DFT (PBEsol) predicts that Y-doped ferroelectric orthorhombic HfO2 (Pca2_1) with 12.5% of the cations substituted, the dopants clustered on neighboring sites and charge-compensating vacancies on 3.12% of the O sites (stress-free, Hf28Y4O62 cell, uniform polarization reversal through the tetragonal structure) (remark: the same calculation in r2SCAN+rVV10 missed its lab check; real films switch at far lower fields) has an intrinsic coercive field from the path's steepest slope (forward) of 17.4 MV/cm and an intrinsic coercive field from the path's steepest slope (backward) of 5.9 MV/cm.

r2SCAN+rVV10 predicts that wurtzite AlN with Ga on 16.7% of the cation sites and Lu on 16.7% of the cation sites (stress-free, one quasi-random Al32Ga8Lu8N48 cell, uniform polarization reversal through the layered hexagonal structure) (remark: this method missed its lab check; real films switch at far lower fields) has an intrinsic coercive field from the path's steepest slope (forward) of 27.5 MV/cm and an intrinsic coercive field from the path's steepest slope (backward) of 27.8 MV/cm.

DFT-LDA predicts that polar Pca2₁ ZrO2 containing Zn on 3.12% of cation sites together with compensating O-site vacancies on 1.56% of O sites ((111) film at +2% biaxial strain, one quasi-random Zr31ZnO63 cell, uniform polarization reversal through the tetragonal structure) (remark: the same calculation in r2SCAN+rVV10 missed its lab check; real films switch at far lower fields) has an intrinsic coercive field from the path's steepest slope (forward) of 5.2 MV/cm and an intrinsic coercive field from the path's steepest slope (backward) of 5.7 MV/cm.

r2SCAN meta-GGA predicts that wurtzite AlN with Hf on 6.25% of the cation sites and compensating vacancies on 2.08% of the cation sites ((0001) film at -2% biaxial strain, one quasi-random Al44Hf3N48 cell, uniform polarization reversal through the layered hexagonal structure) (remark: the same calculation in r2SCAN+rVV10 missed its lab check; real films switch at far lower fields) has an intrinsic coercive field from the path's steepest slope (forward) of 39.5 MV/cm and an intrinsic coercive field from the path's steepest slope (backward) of 39.5 MV/cm.

DFT (PBEsol) predicts that wurtzite ZnO with Ca on 25% of the cation sites ((0001) film at 0% biaxial strain, one quasi-random Zn36Ca12O48 cell, uniform polarization reversal through the layered hexagonal structure) (remark: the same calculation in r2SCAN+rVV10 missed its lab check; real films switch at far lower fields) has an intrinsic coercive field from the path's steepest slope (forward) of 19.8 MV/cm and an intrinsic coercive field from the path's steepest slope (backward) of 19.3 MV/cm.

DFT (PBEsol) predicts that wurtzite AlN co-doped with Li (2.08% of cation sites) and Si (4.17% of cation sites) (stress-free, one quasi-random Al45Si2LiN48 cell, uniform polarization reversal through the layered hexagonal structure) (remark: the same calculation in r2SCAN+rVV10 missed its lab check; real films switch at far lower fields) has an intrinsic coercive field from the path's steepest slope (forward) of 26.8 MV/cm and an intrinsic coercive field from the path's steepest slope (backward) of 26.9 MV/cm.

DFT (PBEsol) predicts that wurtzite Al0.75Sc0.25N co-doped with Mg (8.33% of cation sites) and Hf (8.33% of cation sites) (stress-free, one quasi-random Al28Sc12Hf4Mg4N48 cell, uniform polarization reversal through the layered hexagonal structure) (remark: the same calculation in r2SCAN+rVV10 missed its lab check; real films switch at far lower fields) has an intrinsic coercive field from the path's steepest slope (forward) of 5.9 MV/cm and an intrinsic coercive field from the path's steepest slope (backward) of 4.8 MV/cm.

DFT (PBEsol) predicts that polar orthorhombic ZrO2 (space group Pca2_1) with 3.12% of the cations replaced by Al and 3.12% by V (stress-free, one quasi-random Zr30AlVO64 cell, uniform polarization reversal with oxygen crossing the cation planes, through Pbcm) (remark: the same calculation in r2SCAN+rVV10 missed its lab check; real films switch at far lower fields) has an intrinsic coercive field from the path's steepest slope (forward) of 12.8 MV/cm and an intrinsic coercive field from the path's steepest slope (backward) of 13.3 MV/cm.

r2SCAN meta-GGA gives polar orthorhombic (Pca21) ZrO2 with Ca on 3.12% of the cation sites and W on 3.12% of the cation sites (stress-free, one quasi-random Zr30CaWO64 cell, uniform polarization reversal with the polar and spacer layers swapping roles) (remark: the same calculation in r2SCAN+rVV10 missed its lab check; real films switch at far lower fields) an intrinsic coercive field from the path's steepest slope (forward) of 7.7 MV/cm and an intrinsic coercive field from the path's steepest slope (backward) of 7.0 MV/cm.

DFT (PBEsol) gives polar Pca2₁ HfO2 containing In on 6.25% of cation sites together with compensating O-site vacancies on 1.56% of O sites ((111) film at 0% biaxial strain, one quasi-random Hf30In2O63 cell, uniform polarization reversal with oxygen crossing the cation planes, through Pbcm) (remark: the same calculation in r2SCAN+rVV10 missed its lab check; real films switch at far lower fields) an intrinsic coercive field from the path's steepest slope (forward) of 20.1 MV/cm and an intrinsic coercive field from the path's steepest slope (backward) of 19.0 MV/cm.

DFT (PBEsol) predicts that polar orthorhombic (Pca21) ZrO2 with Lu on 6.25% of the cation sites and compensating vacancies on 1.56% of the O sites ((111) film at 0% biaxial strain, one quasi-random Zr30Lu2O63 cell, uniform polarization reversal through the tetragonal structure) (remark: the same calculation in r2SCAN+rVV10 missed its lab check; real films switch at far lower fields) has an intrinsic coercive field from the path's steepest slope (forward) of 7.9 MV/cm and an intrinsic coercive field from the path's steepest slope (backward) of 7.1 MV/cm.

r2SCAN meta-GGA gives polar orthorhombic (Pca21) ZrO2 with La on 6.25% of the cation sites and F on 3.12% of the anion sites (stress-free, one quasi-random Zr30La2O62F2 cell, uniform polarization reversal with oxygen crossing the cation planes, through Pbcm) (remark: the same calculation in r2SCAN+rVV10 missed its lab check; real films switch at far lower fields) an intrinsic coercive field from the path's steepest slope (forward) of 14.7 MV/cm and an intrinsic coercive field from the path's steepest slope (backward) of 14.1 MV/cm.

DFT-LDA gives polar orthorhombic HfO2 (space group Pca2_1) with 6.25% of the cations replaced by Si and 6.25% by Ti (stress-free, one quasi-random Hf28Si2Ti2O64 cell, uniform polarization reversal through the tetragonal structure) (remark: the same calculation in r2SCAN+rVV10 missed its lab check; the polar phase is strongly distorted; the tetragonal structure is distorted; real films switch at far lower fields) an intrinsic coercive field from the path's steepest slope (forward) of 11.5 MV/cm and an intrinsic coercive field from the path's steepest slope (backward) of 12.4 MV/cm.

r2SCAN meta-GGA predicts that Pca2₁ Hf0.5Zr0.5O2:N (3.12% anion-site substitution, 1.56% of O sites vacant for charge compensation) ((001) film at -2% biaxial strain, one quasi-random Hf16Zr16O61N2 cell, uniform polarization reversal with oxygen crossing the cation planes, through Pbcm) (remark: the same calculation in r2SCAN+rVV10 missed its lab check; real films switch at far lower fields) has an intrinsic coercive field from the path's steepest slope (forward) of 20.0 MV/cm and an intrinsic coercive field from the path's steepest slope (backward) of 19.0 MV/cm.

DFT (PBEsol) predicts that polar Pca2₁ ZrO2 containing Ga on 6.25% of cation sites together with compensating O-site vacancies on 1.56% of O sites ((001) film at +2% biaxial strain, one quasi-random Zr30Ga2O63 cell, uniform polarization reversal with oxygen crossing the cation planes, through Pbcm) (remark: the same calculation in r2SCAN+rVV10 missed its lab check; real films switch at far lower fields) has an intrinsic coercive field from the path's steepest slope (forward) of 15.9 MV/cm and an intrinsic coercive field from the path's steepest slope (backward) of 14.1 MV/cm.

DFT-LDA predicts that wurtzite AlN co-doped with Mg (16.7% of cation sites) and Si (16.7% of cation sites) ((0001) film at -2% biaxial strain, one quasi-random Al32Mg8Si8N48 cell, uniform polarization reversal through the layered hexagonal structure) (remark: the same calculation in r2SCAN+rVV10 missed its lab check; real films switch at far lower fields) has an intrinsic coercive field from the path's steepest slope (forward) of 45.4 MV/cm and an intrinsic coercive field from the path's steepest slope (backward) of 45.4 MV/cm.

DFT (PBEsol) gives polar orthorhombic (Pca21) ZrO2 with Sc on 6.25% of the cation sites and V on 6.25% of the cation sites (stress-free, one quasi-random Zr28Sc2V2O64 cell, uniform polarization reversal with oxygen crossing the cation planes, through Pbcm) (remark: the same calculation in r2SCAN+rVV10 missed its lab check; real films switch at far lower fields) an intrinsic coercive field from the path's steepest slope (forward) of 11.2 MV/cm and an intrinsic coercive field from the path's steepest slope (backward) of 11.9 MV/cm.

DFT-LDA gives polar orthorhombic Hf0.5Zr0.5O2 (space group Pca2_1) with 3.12% of the cations replaced by Mg and 3.12% by W (stress-free, one quasi-random Hf15Zr15MgWO64 cell, uniform polarization reversal with oxygen crossing the cation planes, through Pbcm) (remark: the same calculation in r2SCAN+rVV10 missed its lab check; real films switch at far lower fields) an intrinsic coercive field from the path's steepest slope (forward) of 16.6 MV/cm and an intrinsic coercive field from the path's steepest slope (backward) of 16.7 MV/cm.

DFT (PBEsol) predicts that polar orthorhombic ZrO2 (S.G. 29, Pca21), 1.56% O site vacancies, uncompensated ((001) film at -2% biaxial strain, Zr32O63 cell, uniform polarization reversal through the tetragonal structure) (remark: the same calculation in r2SCAN+rVV10 missed its lab check; real films switch at far lower fields) has an intrinsic coercive field from the path's steepest slope (forward) of 10.8 MV/cm and an intrinsic coercive field from the path's steepest slope (backward) of 10.8 MV/cm.

r2SCAN meta-GGA predicts that polar Pca2₁ HfO2 containing Pr on 12.5% of cation sites together with compensating O-site vacancies on 3.12% of O sites (stress-free, one quasi-random Hf28Pr4O62 cell, uniform polarization reversal with oxygen crossing the cation planes, through Pbcm) (remark: the same calculation in r2SCAN+rVV10 missed its lab check; the polar phase is strongly distorted; includes an atom's hop to another site; real films switch at far lower fields) has an intrinsic coercive field from the path's steepest slope (forward) of 16.8 MV/cm and an intrinsic coercive field from the path's steepest slope (backward) of 18.7 MV/cm.

r2SCAN+rVV10 gives polar orthorhombic HfO2 (space group Pca2_1) with 12.5% of the cations replaced by Al and 6.25% by Mo (stress-free, one quasi-random Hf26Al4Mo2O64 cell, uniform polarization reversal through the tetragonal structure) (remark: this method missed its lab check; the path passes a structure below both polar states; the tetragonal structure is distorted; real films switch at far lower fields) an intrinsic coercive field from the path's steepest slope (forward) of 11.6 MV/cm and an intrinsic coercive field from the path's steepest slope (backward) of 16.7 MV/cm.